HSE06 run on α-quartz SiO2 in P3221, Ce on Si's site, with the pure elements as reservoirs (remark: a hybrid suits this metal reservoir poorly; not checked against measurements) finished: ΔHf (EF = E_VBM + Eg/2) = 0.12 eV, stable charge state q at midgap EF = 0.00 e, formation energy E_f of the defect with charge 0 for a Fermi level at the top of the valence band = 0.12 eV, formation energy E_f of the defect with charge -1 for a Fermi level at the top of the valence band = 4.88 eV
rev-vdW-DF2 with HSE06 band edges run on indium arsenide InAs, Cr-for-In substitution, with the pure elements as reservoirs (remark: not checked against measurements) finished: ΔHf (EF = E_VBM + Eg/2) = 1.13 eV, stable charge state q at midgap EF = 1 e
HSE06 run on CuAu-ordered Ga₀.₅Al₀.₅As in P-4m2, Sn-for-As substitution, an ordered alloy, with the pure elements as reservoirs (remark: a lower state may be missing; not checked against measurements) finished: ΔHf (EF = E_VBM + Eg/2) = 2.16 eV, stable charge state q at midgap EF = -1 e, formation energy E_f of the defect with charge 0 for a Fermi level at the top of the valence band = 2.57 eV, formation energy E_f of the defect with charge -1 for a Fermi level at the top of the valence band = 3.08 eV
r2SCAN with HSE06 band edges run on Pb2ZrTiO6 in R3m, W on Ti's site, with the pure elements as reservoirs (remark: not checked against measurements) finished: ΔHf (EF = E_VBM + Eg/2) = 2.12 eV, stable charge state q at midgap EF = 2 e
HSE06 run on Al7BN8 in Cm, interstitial Cl, an ordered alloy, with the pure elements as reservoirs (remark: a lower state may be missing; the guest may have taken a host atom's site; not checked against measurements) finished: ΔHf (EF = E_VBM + Eg/2) = 2.99 eV, stable charge state q at midgap EF = 1 e, formation energy E_f of the defect with charge +3 for a Fermi level at the top of the valence band = -1.34 eV, formation energy E_f of the defect with charge +2 for a Fermi level at the top of the valence band = -0.86 eV, formation energy E_f of the defect with charge +1 for a Fermi level at the top of the valence band = 0.47 eV
r2SCAN+rVV10 with HSE06 band edges run on alpha-GeTe in R3m, interstitial Ar, with the pure elements as reservoirs (remark: a lower state may be missing; the guest may have taken a host atom's site; not checked against measurements) finished: ΔHf (EF = E_VBM + Eg/2) = 2.78 eV, stable charge state q at midgap EF = 0.00 e
r2SCAN with HSE06 band edges run on wurtzite InN in P63mc, interstitial Cu, with the pure elements as reservoirs (remark: an unsure finite-size correction; a lower state may be missing; not checked against measurements) finished: ΔHf (EF = E_VBM + Eg/2) = 1.31 eV, stable charge state q at midgap EF = 1 e
rev-vdW-DF2 with HSE06 band edges run on indium phosphide InP, Cr interstitial, with the pure elements as reservoirs (remark: a lower state may be missing; not checked against measurements) finished: ΔHf (EF = E_VBM + Eg/2) = 1.67 eV, stable charge state q at midgap EF = 1 e
r2SCAN with HSE06 band edges run on B-Ta₂O₅, Sc-for-Ta substitution, with the pure elements as reservoirs (remark: not checked against measurements) finished: ΔHf (EF = E_VBM + Eg/2) = 1.00 eV, stable charge state q at midgap EF = -2 e
rev-vdW-DF2 with HSE06 band edges run on 4H-SiC in P6₃mc, Ge-for-C substitution, on the 2b site with 4 Si neighbours at a mean 1.88 Å, with the pure elements as reservoirs (remark: not converged with the cell's size; not checked against measurements) finished: ΔHf (EF = E_VBM + Eg/2) = 4.66 eV, stable charge state q at midgap EF = 0.00 e
HSE06 run on alpha-SnO in P4/nmm, Re on Sn's site, with the pure elements as reservoirs (remark: an unsure finite-size correction; a hybrid suits this metal reservoir poorly; not checked against measurements) finished: ΔHf (EF = E_VBM + Eg/2) = 3.20 eV, stable charge state q at midgap EF = 0.00 e, formation energy E_f of the defect with charge +1 for a Fermi level at the top of the valence band = 3.11 eV, formation energy E_f of the defect with charge 0 for a Fermi level at the top of the valence band = 3.20 eV
HSE06 run on h-BN in P63/mmc, Cu on B's site, with the pure elements as reservoirs (remark: not checked against measurements) finished: ΔHf (EF = E_VBM + Eg/2) = 7.88 eV, stable charge state q at midgap EF = 0.00 e, formation energy E_f of the defect with charge +1 for a Fermi level at the top of the valence band = 7.73 eV, formation energy E_f of the defect with charge 0 for a Fermi level at the top of the valence band = 7.88 eV, formation energy E_f of the defect with charge -1 for a Fermi level at the top of the valence band = 10.68 eV, formation energy E_f of the defect with charge -2 for a Fermi level at the top of the valence band = 15.17 eV